[PBE0@PBE] Mg2CdZnSe4 (Pm), -1% uniaxial strain along [100]: computed band gap = 3.17 eV
[GGA-PBE] CuGaO₂ (R3m, No. 160), at 1.5 GPa: DOS within ~0.2 eV of EF = 0.378 states/eV per atom, average Fermi velocity = 1.721 10⁵ m/s